Computed values

RPBE run on Mo-doped Σ3 (112)[1-10] symmetric tilt grain boundary of fcc Cu, Γ = 1/0.63 atoms/nm² (remark: only its sign in r2SCAN was checked against measurements) finished: Δ(2γ_int) per solute atom in the Rice-Wang model, solute in the as-cleaved position (negative = embrittling) = 0.66 eV
PBEsol run on V at the Σ7 symmetric tilt grain boundary with [0001] tilt axis and (21-30) boundary plane in hcp Ru, Γ = 1/0.61 atoms/nm² (remark: only its sign in r2SCAN was checked against measurements; the host has moments that may be an artifact) finished: free-surface minus interface segregation energy per solute atom (Rice-Wang, negative = embrittling), with the most stable site on either fracture surface = -0.12 eV
PBEsol run on sigma-9 (114)[1-10] symmetric tilt grain boundary in bcc W containing Cl, Γ = 1/0.85 atoms/nm² (remark: only its sign in r2SCAN was checked against measurements) finished: free-surface minus interface segregation energy per solute atom (Rice-Wang, negative = embrittling), with the most stable site on either fracture surface = -4.17 eV
PBEsol run on Ti at a Σ = 13 (510)[001] symmetric tilt GB in face-centred cubic Al, Γ = 1/1.22 atoms/nm² (remark: only its sign in r2SCAN was checked against measurements; may depend on the cell's size) finished: free-surface minus interface segregation energy per solute atom (Rice-Wang, negative = embrittling), with the most stable site on either fracture surface = 0.31 eV
r2SCAN run on platinum at the coincidence-lattice interface of molybdenum (110) with the (0001) face of β-phase Si3N4, area per solute 1.05 nm², supercell with 15:2 surface cells, rotation angle 19.5°, in-plane strains in Si3N4 of 3.6% and 1.5% (remark: this method missed its lab check; an idealized interface, with no sites tried inside the Si3N4; the fracture surfaces are metastable) finished: solute-induced change in the work of separation per solute atom in the Rice-Wang model, solute on the Mo side after fracture (negative = embrittling) = 0.68 eV, ΔW_sep (solute on the Mo fracture surface) = 0.10 J/m^2
r2SCAN run on Ru substituted at Al sites of the NiAl/bcc Ta (110)/(110) coincidence interface, 1 solute per 0.70 nm², 2:3 surface unit cell match, twist angle 0°, Ta strain 0.1% and 0.1% (remark: this method missed its lab check; an idealized interface, with no sites tried inside the Ta; the conductor would break within itself first) finished: change in ideal work of separation per segregant atom, Rice-Wang thermodynamic model, segregant on the NiAl fracture surface (negative if embrittling) = 1.06 eV, change in Griffith work of interfacial separation due to the solute, per unit area, solute on the NiAl free surface after cleavage = 0.24 J/m^2
RPBE run on interstitial C at the coincidence interface of Al-terminated θ-CuAl2(001) with Ta-terminated WC-type TaN(0001), one solute atom per 1.08 nm², matched at 3:15 surface cells, rotated by 15°, TaN strained by 0.1% and -3.7% (remark: the same calculation in r2SCAN missed its lab check; an idealized interface, with no sites tried inside the TaN; the fracture surfaces are metastable; may depend strongly on the coverage; the conductor would break within itself first) finished: change in ideal work of separation per segregant atom, Rice-Wang thermodynamic model, segregant on the CuAl2 fracture surface (negative if embrittling) = -0.36 eV
RPBE run on Y at the Σ3 (111)[1-10] symmetric tilt grain boundary in bcc Mo, one solute atom per 0.69 nm² (remark: only its sign in r2SCAN was checked against measurements) finished: free-surface minus interface segregation energy per solute atom (Rice-Wang, negative = embrittling), with the most stable site on either fracture surface = -1.97 eV
RPBE run on Ni segregant at the N-terminated Rh(111)/WC-type TaN(0001) coincidence interface, area per solute 1.00 nm², supercell with 16:13 surface cells, rotation angle 13.9°, in-plane strains in TaN of 1.5% and 1.5% (remark: the same calculation in r2SCAN missed its lab check; an idealized interface, with no sites tried inside the TaN; the fracture surfaces are metastable) finished: solute-induced change in the work of separation per solute atom in the Rice-Wang model, solute on the Rh side after fracture (negative = embrittling) = 0.30 eV